According to harmonic transition-state theory on optB88-vdW//rev-vdW-DF2, the Rh(211) surface step HCOOH(a) → CHOH(a) + O(a) (1.7 MeCp/nm² preadsorbed) (1.78 nm² of surface per periodic cell) (remark: the same calculation in rev-vdW-DF2 missed its lab check on clean surfaces' barriers; the layer has a lower arrangement that the search missed; any barrier to entering the layer is left out) has a log10 of the reactive sticking probability at 300 °C, assuming no blocking by the layer of -2.5.
According to r2SCAN+rVV10//rev-vdW-DF2, the reaction Mo(CH2CHCH2)Cp(CO)2* → MoCp(CO)2* + CH2CHCH2* on Mo(321) precovered with 1.8 CH2CHCH2 per nm² (1.67 nm² of surface per periodic cell) (remark: the same calculation in rev-vdW-DF2 missed its lab check on clean surfaces' barriers; the barrier may be far too high, as the path may not begin at the reactant's lowest pose; the layer rearranges into a higher form than its reference, and a lower one may exist; the search may have missed a lower arrangement of the layer; the clean surface was searched harder than the layer; the saddle is mainly another motion than the bond's breaking; the clean surface's value is doubtful; it binds differently on the clean surface) has a transition-state energy relative to that on the clean surface, both referenced to the gas phase of 0.94 eV.